Calculated properties

[LDA] NbMo4, (010) thin film, slab thickness ca. 9 Å, Miller indices {110} in the underlying cubic lattice, Re substitution at the outermost Mo positions: density of states within about 0.2 eV of the Fermi level = 0.868 states/eV per atom
[PBEsol] LaPdPb (P-62m): density of states within about 0.2 eV of the Fermi level = 0.340 states/eV per atom
[HSE06] tetragonal MnAl (101) (P4/mmm), 8.5 Å thick film: density of states within about 0.2 eV of the Fermi level = 0.374 states/eV per atom, spin polarisation near the Fermi level = -22.23 %, largest spin moment on one atom = 3.905 μB
[LDA] tetragonal RhCo2Ni (I4/mmm): density of states within about 0.2 eV of the Fermi level = 1.353 states/eV per atom, mean Fermi velocity = 2.378 10⁵ m/s, spin polarisation near the Fermi level = -48.89 %, largest spin moment on one atom = 1.707 μB
[PBEsol] L12 Ni3Ge (Pm-3m), (111) surface, 10.2 Å film: density of states within about 0.2 eV of the Fermi level = 1.121 states/eV per atom
[MS1] TaSi2C3 (I-4m2), (100) surface, 4.8 Å film: density of states within about 0.2 eV of the Fermi level = 0.375 states/eV per atom
[PBEsol] tetragonal IrIn2O6 (001) (P4_2/mnm), 9.8 Å thick film: density of states within about 0.2 eV of the Fermi level = 0.605 states/eV per atom, spin polarisation near the Fermi level = 15.30 %, largest spin moment on one atom = 0.206 μB
[HISS] hexagonal CaMg3 (10-11) (P6_3/mmc), 11.8 Å thick film: density of states within about 0.2 eV of the Fermi level = 0.532 states/eV per atom